According to r²SCAN, a $\mathrm{Li_{Al}}$ center in GaAl$_3$P$_4$ in #215 (alloy with an ordered atomic arrangement) (remark: the spin is unsure; this charge state isn't settled) has a μ_Li in the PAW sphere at defect charge state q = 0 of 0.04 Bohr magnetons.